Computed values

CsCl, (110) film, about 14 Å thick, with I for the outermost Cl / LDA / ionization potential (IP): 5.00 eV
H2CdO2, two-dimensional structure / r²SCAN / ionization potential (IP): 4.67 eV
γ-SnF2 (space group P41212), (001) surface, 12.4 Å film / HSE / ionization potential (IP): 6.27 eV
(010) InCuSeS surface (space group Cc), 8.0 Å thick film / GGA-PBE / ionization potential (IP): 4.97 eV
HfSn3Se6S2, sheet / HSE06@PBE / ionization potential (IP): 6.57 eV
ordered Hf0.4Zr0.6S2, Se at the S position (site 2 of 5) in a sheet, 1 out of 20 / r²SCAN / ionization potential (IP): 6.72 eV
(11-20) Al2CS surface (space group R-3m), 6.4 Å thick film / GGA-PBE / ionization potential (IP): 4.69 eV
(100) In3AsSb2 surface (space group Imm2), 9.2 Å thick film / HSE03 / ionization potential (IP): 4.96 eV